Simulation summary

* amorphous form of InGaZnO$_{4}$, O atom (bonded to 1 In, 1 Ga and 1 Zn; to 1 In, 1 Ga and 2 Zn without the defect; 2.58 Å from the defect) at an O vacancy holding one H (charge -1; as H on metal; the missing O was bonded to 3 In and 1 Zn; nearest metals In at 2.1 Å, Zn at 2.3 Å, In at 2.5 Å, In at 2.8 Å and Ga at 3.0 Å): r2SCAN (remark: not checked against measurements; a learned potential made the glass; it may ionize in a larger cell; metals trap two of the electrons, and in HSE06 such forms are almost never as stable as charge +1; includes a lasting rearrangement of the glass; without the cell's charged background, about 0.2 eV higher per unit of positive charge; with the core hole its sign may differ) initial-state O 1s core-level shift (CLS) from the mean O binding energy in the defect-free film -0.16 eV, initial-state oxygen 1s core-electron binding energy minus that of the same atom without the defect -0.25 eV
* amorphous mixed oxide of indium, gallium and zinc in the atomic proportions 3:1:1, O atom (neighbours In at 2.05 Å (which has 5 O), In at 2.25 Å (5 O), In at 2.27 Å (5 O), In at 2.32 Å (6 O)), undefected host, quenched structure no. 1: r2SCAN (remark: not checked against measurements; a learned potential made the glass) initial-state O 1s core-level shift (CLS) from the mean O binding energy in the defect-free film 0.20 eV
* amorphous In-Zn oxide (In:Zn = 5:1), O atom (bonded to 3 In; to 4 In without the defect; 3.23 Å from the defect) at interstitial H (charge +1; as a hydroxyl; nearest metals Zn at 2.2 Å, In at 2.5 Å, In at 2.5 Å, Zn at 2.7 Å and In at 2.8 Å): r2SCAN (remark: not checked against measurements; a learned potential made the glass; without the cell's charged background, about 0.2 eV higher per unit of positive charge; with the core hole its sign may differ) initial-state O 1s core-level shift (CLS) from the mean O binding energy in the defect-free film 0.19 eV, initial-state oxygen 1s core-electron binding energy minus that of the same atom without the defect -0.24 eV
* gallium zinc oxide (amorphous, 2 Ga per 1 Zn), O atom (bonded to 2 Ga and 1 Zn; 3.95 Å from the defect) at an O vacancy holding one H (charge +1; as H on metal; the missing O was bonded to 2 Ga and 1 Zn; nearest metals Ga at 1.8 Å, Zn at 2.0 Å, Ga at 2.5 Å, Zn at 3.1 Å and Ga at 3.3 Å): r2SCAN (remark: not checked against measurements; a learned potential made the glass; without the cell's charged background, about 0.2 eV higher per unit of positive charge; with the core hole its sign may differ) initial-state O 1s core-level shift (CLS) from the mean O binding energy in the defect-free film -0.38 eV, initial-state oxygen 1s core-electron binding energy minus that of the same atom without the defect 0.13 eV
* indium gallium oxide (amorphous, 3 In per 1 Ga), O atom (bonded to 4 In; 3.18 Å from the defect) at an O vacancy (charge +2; the missing O was bonded to 4 In; nearest metals In at 2.3 Å, In at 2.3 Å, In at 2.5 Å, In at 3.0 Å and In at 3.2 Å): r2SCAN (remark: not checked against measurements; a learned potential made the glass; includes a lasting rearrangement of the glass; without the cell's charged background, about 0.2 eV higher per unit of positive charge; with the core hole its sign may differ) initial-state O 1s core-level shift (CLS) from the mean O binding energy in the defect-free film 0.24 eV, initial-state oxygen 1s core-electron binding energy minus that of the same atom without the defect 0.20 eV
* amorphous In-Ga-Zn oxide (In:Ga:Zn = 3:1:2), O atom (bonded to 2 In and 1 Ga; 3.16 Å from the defect) at interstitial H (charge -1; as a hydroxyl; nearest metals Ga at 2.4 Å, In at 2.6 Å, In at 2.7 Å, Zn at 3.3 Å and In at 3.6 Å): r2SCAN (remark: not checked against measurements; a learned potential made the glass; it may ionize in a larger cell; metals trap two of the electrons, and in HSE06 such forms are almost never as stable as charge +1; without the cell's charged background, about 0.2 eV higher per unit of positive charge; with the core hole its sign may differ) initial-state O 1s core-level shift (CLS) from the mean O binding energy in the defect-free film 0.16 eV, initial-state oxygen 1s core-electron binding energy minus that of the same atom without the defect -0.05 eV
* amorphous mixed oxide of indium, gallium and zinc in the atomic proportions 10:1:1, O atom (bonded to 3 In; 3.36 Å from the defect) at an O vacancy (charge +2; the missing O was bonded to 2 In and 1 Zn; nearest metals In at 2.1 Å, Zn at 2.2 Å, In at 2.6 Å, In at 3.3 Å and In at 3.4 Å): r2SCAN (remark: not checked against measurements; a learned potential made the glass; without the cell's charged background, about 0.2 eV higher per unit of positive charge; with the core hole its sign may differ) initial-state O 1s core-level shift (CLS) from the mean O binding energy in the defect-free film -0.43 eV, initial-state oxygen 1s core-electron binding energy minus that of the same atom without the defect 0.31 eV
* amorphous In-Ga-Zn oxide (In:Ga:Zn = 2:2:1), O atom (bonded to 1 In, 1 Ga and 1 Zn; 3.50 Å from the defect) at interstitial H (charge -1; as a hydroxyl; nearest metals Ga at 2.4 Å, Zn at 2.6 Å, Zn at 2.6 Å, In at 2.8 Å and Ga at 2.9 Å): r2SCAN (remark: not checked against measurements; a learned potential made the glass; it may ionize in a larger cell; metals trap two of the electrons, and in HSE06 such forms are almost never as stable as charge +1; without the cell's charged background, about 0.2 eV higher per unit of positive charge; with the core hole its sign may differ) initial-state O 1s core-level shift (CLS) from the mean O binding energy in the defect-free film -0.59 eV, initial-state oxygen 1s core-electron binding energy minus that of the same atom without the defect 0.01 eV
* amorphous form of In$_{2}$O$_{3}$, O atom (bonded to 4 In; 2.67 Å from the defect) at an O vacancy holding two H (charge +2; as one H on metal and a hydroxyl; the missing O was bonded to 4 In; nearest metals In at 2.0 Å, In at 2.1 Å, In at 2.7 Å, In at 2.8 Å and In at 3.8 Å): r2SCAN (remark: not checked against measurements; a learned potential made the glass; without the cell's charged background, about 0.2 eV higher per unit of positive charge; with the core hole its sign may differ) initial-state O 1s core-level shift (CLS) from the mean O binding energy in the defect-free film 0.65 eV, initial-state oxygen 1s core-electron binding energy minus that of the same atom without the defect 0.14 eV
* indium gallium oxide (amorphous, 1 In per 1 Ga), O atom (bonded to 1 In and 2 Ga; 1.64 Å from the defect) at interstitial H (charge +1; as a hydroxyl; nearest metals Ga at 2.3 Å, Ga at 2.3 Å, Ga at 2.5 Å, Ga at 2.9 Å and In at 3.2 Å): r2SCAN (remark: not checked against measurements; a learned potential made the glass; without the cell's charged background, about 0.2 eV higher per unit of positive charge; with the core hole its sign may differ) initial-state O 1s core-level shift (CLS) from the mean O binding energy in the defect-free film 0.30 eV, initial-state oxygen 1s core-electron binding energy minus that of the same atom without the defect 0.79 eV
* amorphous mixed oxide of indium, gallium and zinc in the atomic proportions 5:1:3, O atom (bonded to 2 In and 2 Zn; 2.78 Å from the defect) at interstitial H (charge -1; as H on metal; nearest metals In at 1.8 Å, In at 2.3 Å, In at 2.4 Å, Zn at 2.7 Å and In at 3.4 Å): r2SCAN (remark: not checked against measurements; a learned potential made the glass; usually not the lowest form at this charge; includes a lasting rearrangement of the glass; without the cell's charged background, about 0.2 eV higher per unit of positive charge; with the core hole its sign may differ) initial-state O 1s core-level shift (CLS) from the mean O binding energy in the defect-free film -0.14 eV, initial-state oxygen 1s core-electron binding energy minus that of the same atom without the defect 0.22 eV
* amorphous mixed oxide of indium, gallium and zinc in the atomic proportions 2:1:2, O atom (bonded to 1 In, 1 Ga and 2 Zn; to 1 In, 1 Ga and 3 Zn without the defect; 3.38 Å from the defect) at an O vacancy (charge 0; the missing O was bonded to 1 In and 2 Ga; nearest metals Ga at 1.6 Å, Ga at 1.6 Å, In at 2.7 Å, Ga at 3.2 Å and Zn at 3.3 Å): r2SCAN (remark: not checked against measurements; a learned potential made the glass; with the core hole its sign may differ) initial-state O 1s core-level shift (CLS) from the mean O binding energy in the defect-free film -0.44 eV, initial-state oxygen 1s core-electron binding energy minus that of the same atom without the defect 0.08 eV
* amorphous mixed oxide of indium, gallium and zinc in the atomic proportions 2:1:1, O atom (bonded to 3 In and 1 Ga; 3.70 Å from the defect) at an O vacancy (charge 0; the missing O was bonded to 3 In and 1 Zn; nearest metals Zn at 1.8 Å, In at 1.9 Å, In at 2.1 Å, In at 2.2 Å and In at 3.6 Å): r2SCAN (remark: not checked against measurements; a learned potential made the glass; includes a lasting rearrangement of the glass; with the core hole its sign may differ) initial-state O 1s core-level shift (CLS) from the mean O binding energy in the defect-free film -0.27 eV, initial-state oxygen 1s core-electron binding energy minus that of the same atom without the defect -0.06 eV
* indium zinc oxide (amorphous, 1 In per 1 Zn), O atom (bonded to 4 In; 2.92 Å from the defect) at interstitial H (charge -1; as H on metal; nearest metals Zn at 1.7 Å, In at 1.8 Å, Zn at 2.5 Å, In at 2.8 Å and Zn at 3.3 Å): r2SCAN (remark: not checked against measurements; a learned potential made the glass; usually not the lowest form at this charge; without the cell's charged background, about 0.2 eV higher per unit of positive charge; with the core hole its sign may differ) initial-state O 1s core-level shift (CLS) from the mean O binding energy in the defect-free film -0.32 eV, initial-state oxygen 1s core-electron binding energy minus that of the same atom without the defect -0.07 eV
* amorphous mixed oxide of indium, gallium and zinc in the atomic proportions 2:3:1, O atom (bonded to 3 In and 1 Zn; 2.65 Å from the defect) at an O vacancy holding one H (charge -1; as H on metal; the missing O was bonded to 2 In, 1 Ga and 1 Zn; nearest metals In at 1.5 Å, In at 1.8 Å, In at 2.6 Å, In at 2.8 Å and Ga at 3.4 Å): r2SCAN (remark: not checked against measurements; a learned potential made the glass; metals trap two of the electrons, and in HSE06 such forms are almost never as stable as charge +1; without the cell's charged background, about 0.2 eV higher per unit of positive charge; with the core hole its sign may differ) initial-state O 1s core-level shift (CLS) from the mean O binding energy in the defect-free film 0.07 eV, initial-state oxygen 1s core-electron binding energy minus that of the same atom without the defect 0.28 eV
* amorphous mixed oxide of indium, gallium and zinc in the atomic proportions 5:1:6, O atom (bonded to 1 In and 2 Zn; 3.39 Å from the defect) at an O vacancy holding two H (charge 0; as two H on metals; the missing O was bonded to 2 In and 1 Ga; nearest metals Ga at 1.8 Å, In at 2.1 Å, Zn at 3.0 Å, In at 3.2 Å and Zn at 3.4 Å): r2SCAN (remark: not checked against measurements; a learned potential made the glass; includes a lasting rearrangement of the glass; with the core hole its sign may differ) initial-state O 1s core-level shift (CLS) from the mean O binding energy in the defect-free film -0.17 eV, initial-state oxygen 1s core-electron binding energy minus that of the same atom without the defect -0.04 eV